Computed values

[PBEsol] SrO2 (Pnma), +1.5% biaxial strain in the (010) plane: longest Sr bond length in the first coordination shell = 2.548 angstrom, ε⊥ (normal to the (010) plane) = -0.572 %
[HSE06] SrCa2MoN4 (Pmn21), at 2 GPa: longest Sr bond length in the first coordination shell = 2.857 angstrom, ΔV/V0 = -2.585 %
[r2SCAN] Sn4PtIrCaSr (Amm2, no. 38), biaxially strained by +0.5% in the (001) plane: longest Sr bond length in the first coordination shell = 3.620 angstrom, ε⊥ (normal to the (001) plane) = -0.464 %
[PBEsol] Cu2SrO3 (Pmmn, no. 59): longest Sr bond length in the first coordination shell = 2.631 angstrom
[r2SCAN] GaIrCaSrO6 (Cm, no. 8), ε_[001] = +1%, uniaxial: longest Sr bond length in the first coordination shell = 2.572 angstrom, average Poisson strain = -0.341 %
[r2SCAN] Sr2WAgO6 (C2/m), +1.2% uniaxial strain along [001]: longest Sr bond length in the first coordination shell = 2.862 angstrom, average Poisson strain = -0.579 %
[HSE06] Pb5SrTe6 (C2/m, no. 12), biaxially strained by -1.5% in the (001) plane: longest Sr bond length in the first coordination shell = 3.300 angstrom, ε⊥ (normal to the (001) plane) = 1.567 %
[HSE06] SnAg2SrS4 (I222, no. 23), ε_[010] = -2.4%, uniaxial: longest Sr bond length in the first coordination shell = 3.291 angstrom